When C22I14 in C2/m is calculated with r2SCAN+D3(BJ), the mean distance from the I site to its first shell of neighbours is 2.088 Å.